r2SCAN run on Na3SrTa4O12 (space group Im-3) finished: root-mean-square Fermi velocity = 5.10 10⁵ m/s, plasma frequency along a = 2.92 eV, plasma frequency along b = 2.92 eV, plasma frequency along c = 2.92 eV